First-principles data

formula  system  method  remark  segregation energy E_seg (zero: solute substituting in bulk NiSi, negative: bound) [eV]
Mo on the Ni site at the (101) twin boundary in MnP-type NiSi  replacing Ni at the most compressed boundary site, coverage of one solute atom per 1.01 nm²  r2SCAN  not checked against measurements  0.84
Al substituting for Ni at the coincidence interface of Pnma NiSi(010) with two sheets of graphene  substituting on the most open Ni site, one solute atom per 1.13 nm², matched at 4:21 surface cells, rotated by 12.6°, graphene strained by 2.4% and 1%  r²SCAN+rVV10  not checked against measurements; an idealized interface, with no sites tried inside the graphene  -1.83